Simulation summary

According to DFT-PBE, the (11-20) surface of GaAl3P2Sb2 (space group R3m) (6.2 Å film) has a mean distance to the nearest neighbour of 2.483 Å, a distance between the film's outermost nuclei of 5.040 Å and a shortest distance between two atoms of 2.338 Å. According to DFT-PBE, a (111) film of NbIr3 (about 9 Å thick, with Co for the outermost Ir) has a mean distance to the nearest neighbour of 2.563 Å and a height between the outermost atoms of 6.474 Å.